Formula  Case  Functional  Remark  Energy change on adsorption of the intact molecule (negative if bound) [eV]
amorphous SiO2 surface bearing 4.1 OH groups per nm²  tetrakis(tert-butoxo)hafnium adsorbed on a full inhibitor layer of trimethoxy(propyl)silane (bound by Si(nPr)(OMe)3 + H* → SiC5H13O2* + CH4O; 2.8 per nm²), supercell area of 1.45 nm²  r²SCAN+rVV10  not checked against measurements; one patch of a glass that a learned potential made; the slab has a lower form  -0.89
clean W(110)  tetrakis(tert-butoxo)hafnium adsorbed on a full inhibitor layer of bis(dimethylamino)dimethylsilane (bound by SiMe2(NMe2)2 → SiC4H12N* + C2H6N*; 1.3 per nm²), less one molecule per cell,, supercell area of 1.48 nm²  optB88-vdW//r²SCAN+rVV10  not checked against measurements; crowded by its periodic images  -1.04
amorphous Si3N4 with 4.3 NH2 and 4.3 NH per nm²  tricarbonyl(1,3-cyclohexadiene)ruthenium adsorbed, 1.16 nm² cell  optB88-vdW//r²SCAN+rVV10  not checked against measurements; one patch of a glass that a learned potential made; the slab has a lower form  -0.92
clean Ru(0001)  bis(2,4-dimethylpentadienyl)ruthenium adsorbed on a full inhibitor layer of acetylacetone (enol) (bound by Hacac → C5H7O2* + ½ H2; 2.5 per nm²), less one molecule per cell,, supercell area of 1.57 nm²  optB88-vdW//r²SCAN+rVV10  not checked against measurements  -1.20